Calculated properties

| compound | space group | theory | Re(ε) at 633 nm | dielectric loss factor ε″ at 633 nm wavelength |
|---|---|---|---|---|
| Zr$_3$HfMg$_3$ | No. 176 | DFT-r2SCAN | 1.4 | 22 |
| Sn$_4$Rh$_4$Y$_3$ | No. 71 | DFT-r2SCAN | -1.3 | 14 |
| Cu2Ag3Zn4 | C2/m | DFT-r2SCAN | -16 | 5.5 |
| PtIrRhNb | No. 47 | DFT-r2SCAN | 13 | 46 |
| Os$_2$Ba$_3$LiO$_9$ | No. 194 | DFT-r2SCAN | 7.9 | 5.2 |
| Ga$_2$La$_2$Si | No. 12 | DFT-r2SCAN | 0.92 | 16 |
| In$_7$Pd$_2$Y | No. 139 | DFT-r2SCAN | -12 | 26 |
| ordered Sr$_{0.5}$Ca$_{0.5}$Sn$_2$ | No. 216 | DFT-r2SCAN | -14 | 7.7 |